Calculations on the reaction Ru(cymene)(tmm)* → Ru(cyclo[C(C(CH3)2)CHCHC(CH3)CHCH])(tmm)* + H* on Ru(0001) precovered with 7.5 NH per nm² (1.59 nm² cell, cymene: p-cymene, tmm: trimethylenemethane) with harmonic transition-state theory on RPBE//rev-vdW-DF2 (remark: the layer has a lower arrangement that the search missed; any barrier to entering the layer is left out; may be too fast, as any rise to the separated fragments isn't counted) yield a log10 of the reaction probability per collision from the gas (300 °C, if the layer doesn't block it) of -34.0. With harmonic transition-state theory on optB88-vdW//rev-vdW-DF2, we obtain for the decomposition Mo((CH3)3CN)2(N(CH3)2)2(a) → Mo((CH3)3CN)(N(CH3)2)2(a) + (CH3)3CN(a) on pre-covered Mo(321), 5.4 CH3 nm⁻² (surface cell area 1.67 nm²) (remark: the same calculation in rev-vdW-DF2 missed its lab check on clean surfaces' barriers; the barrier may be far too high, as the path may not begin at the reactant's lowest pose; the layer rearranges into a higher form than its reference, and a lower one may exist; the search may have missed a lower arrangement of the layer; no saddle was found on the path; may be too fast, as any rise to the separated fragments isn't counted) a log10 of the reaction probability per collision from the gas (300 °C, if the layer doesn't block it) of -3.9. With harmonic transition-state theory on optB88-vdW//rev-vdW-DF2, we obtain for the reaction Ir(MeCp)(cod)* → Ir(cyclo[CCH2CH2CHCHCH2CH2CH])(MeCp)* + H* on Ir(211) precovered with 7.7 NH per nm² (1.82 nm² cell, cod: 1,5-cyclooctadiene) (remark: the same calculation in rev-vdW-DF2 missed its lab check on clean surfaces' barriers; any barrier to entering the layer is left out; DFT didn't follow the whole path; may be too fast, as any rise to the separated fragments isn't counted) a log10 of the reaction probability per collision from the gas (300 °C, if the layer doesn't block it) of -8.8. Calculations on the reaction SiH3N(CH3)2* → N(CH3)2* + SiH3* on Si-terminated CoSi2(111) precovered with 2.7 Me-amd per nm² (1.49 nm² cell, Me-amd: N,N'-dimethylacetamidinate) with harmonic transition-state theory on r²SCAN+rVV10//rev-vdW-DF2 (remark: the same calculation in rev-vdW-DF2 missed its lab check on clean surfaces' barriers; the layer has a lower arrangement that the search missed; the layer rearranges into a higher form than its reference, and a lower one may exist; only an estimate, as no saddle converged; may be too fast, as any rise to the separated fragments isn't counted) yield a log10 of the reaction probability per collision from the gas (300 °C, if the layer doesn't block it) of -12.1. With harmonic transition-state theory on rev-vdW-DF2, we obtain for H2O2* → OOH* + H* on EtCp-precovered Rh(111) (1.9 EtCp/nm²) (surface cell area 1.57 nm²) (remark: this method missed its lab check on clean surfaces' barriers; any barrier to entering the layer is left out; may be too fast, as any rise to the separated fragments isn't counted; a reactant or product has no intact minimum) a log10 of the reaction probability per collision from the gas (300 °C, if the layer doesn't block it) of -0.5. With harmonic transition-state theory on r²SCAN+rVV10//rev-vdW-DF2, we obtain for the reaction Sc(Me-amd)Cp2* → Sc(CH3NC(CH3)NCH2)Cp2* + H* on Al/Sc-terminated Al3Sc(111) precovered with 2.5 CH3CH(CH2)CH3 per nm² (2.03 nm² cell, Me-amd: N,N'-dimethylacetamidinate) (remark: the same calculation in rev-vdW-DF2 missed its lab check on clean surfaces' barriers; any barrier to entering the layer is left out; may be too fast, as any rise to the separated fragments isn't counted) a log10 of the reaction probability per collision from the gas (300 °C, if the layer doesn't block it) of -6.4. With harmonic transition-state theory on RPBE//rev-vdW-DF2, we obtain for the reaction Ti(CH3CH(CH3)O)4* → Ti(CH3CH(CH3)O)3(CH3C(CH3)O)* + H* on Si-terminated C54-TiSi2(111) precovered with 2.8 CH3CH(CH3)O per nm² (surface cell area 1.82 nm²) (remark: the surface itself rearranges; the search may have missed a lower arrangement of the layer; may be too fast, as any rise to the separated fragments isn't counted) a log10 of the reaction probability per collision from the gas (300 °C, if the layer doesn't block it) of -30.9. With harmonic transition-state theory on RPBE//rev-vdW-DF2, we obtain for the reaction Cu(hfac)(cod)* → Cu(cod)* + hfac* on Al-terminated θ-CuAl2(001) precovered with 1.6 hfac per nm² (1.83 nm² cell, cod: 1,5-cyclooctadiene, hfac: hexafluoroacetylacetonate) (remark: the barrier may be far too high, as the path may not begin at the reactant's lowest pose; the surface itself rearranges; the layer rearranges into a higher form than its reference, and a lower one may exist; may be too fast, as any rise to the separated fragments isn't counted) a log10 of the reaction probability per collision from the gas (300 °C, if the layer doesn't block it) of -17.6.